Computed values

When the reaction RuCl2(CO)3* → RuCl(CO)3* + Cl* on Ru(0001) precovered with 13.8 Al per nm² (1.02 nm² cell) is calculated with r2SCAN+rVV10//rev-vdW-DF2 (remark: the same calculation in rev-vdW-DF2 missed its lab check on clean surfaces' barriers; an adsorbed state may be short-lived; it may split as it lands), the energy barrier for the surface reaction from the adsorbed initial state is 0.09 eV.
We ran RPBE//rev-vdW-DF2 on the surface reaction HCOOH_ads → CHOH_ads + O_ads on Ir(211) with 12.8 × 10¹⁴ cm⁻² of preadsorbed F (supercell area of 1.09 nm²) (remark: the layer rearranges into a higher form than its reference, and a lower one may exist; the barrier may be too low, as DFT didn't follow the whole path) and found that its energy barrier for the surface reaction from the adsorbed initial state is 2.88 eV, its reverse reaction barrier with respect to separately adsorbed products is 2.21 eV, its transition-state energy referenced to the vapour-phase reactant is 2.66 eV and its ΔETS relative to the clean surface (gas-phase reference for both) is 2.26 eV.
We ran optB88-vdW//rev-vdW-DF2 on the elementary step Al(CH3)2* + * → Al(CH3)* + CH3* on Rh(100) (remark: the same calculation in rev-vdW-DF2 missed its lab check; the saddle is mainly another motion than the bond's breaking) and found that its energy barrier for the surface reaction from the adsorbed initial state is 0.07 eV.
When the reaction AlH3(N(CH3)3)* → AlH2(N(CH3)3)* + H* on Mo(110) precovered with 2.3 acac per nm² (1.75 nm² cell, acac: acetylacetonate) is calculated with RPBE//rev-vdW-DF2 (remark: it may split as it lands; the layer has a lower arrangement that the search missed), the energy barrier for the surface reaction from the adsorbed initial state is 0.08 eV.